Calculated properties

According to r2SCAN meta-GGA, Eu2C6SF (P3m1) has an incompressibility of 103 GPa.